First-principles data

| Crystal | Case | Functional | Remark | Result |
|---|---|---|---|---|
| InGaZnO4 (amorphous, bare surface) | surface Zn atom (bonded to 3 O, and to N of the adsorbate; 1.6 Å below the adsorbate-free surface's top heavy atom) beside intact adsorbed NH3, coverage 0.86 per nm² | HSE06 ΔSCF on r2SCAN+rVV10 geometries | its lab check passed, but had no case like this; one small patch, and a learned potential made the glass | core-level Zn 2p3/2 binding-energy shift (relative to the substrate's own line) 0.36 eV |
| bare w-ZnO(10-10) | surface Zn atom (bonded to 3 O, and to N of the adsorbate; 0.2 Å above the adsorbate-free surface's top heavy atom) beside the adsorbed product of the step Hf(NMe2)3* → Hf(NMe2)2* + NMe2* (earlier: Hf(NMe2)4 dissociates at its bond to NMe2), coverage 0.75 per nm² | r2SCAN ΔSCF on r2SCAN+rVV10 geometries | its lab check passed, but had no case like this; the product may have lower forms | core-level Zn 2p3/2 binding-energy shift (relative to the substrate's own line) 0.84 eV; initial-state part of the Zn 2p3/2 shift (relative to the substrate's own line) 0.84 eV; final-state (screening) part of the Zn 2p3/2 shift (relative to the substrate's own line) 0.00 eV |